Computed values

## monoclinic Al4Te5S (Cm, monoclinic)
r²SCAN+D4 results
remark: doubtful: it includes the strain energy of another functional's geometry
mixing energy relative to Al2S3 and Al2Te3 in the I41md structure: -3.896 meV per atom

## orthorhombic Al4TeS5 (Imm2, orthorhombic)
r²SCAN+D4 results
remark: doubtful: it includes the strain energy of another functional's geometry
mixing energy relative to Al2S3 and Al2Te3 in the I41md structure: -20.27 meV per atom

## monoclinic Al4Te3S3 (Cm, monoclinic)
r²SCAN results
mixing energy relative to Al2S3 and Al2Te3 in the I41md structure: -18.32 meV per atom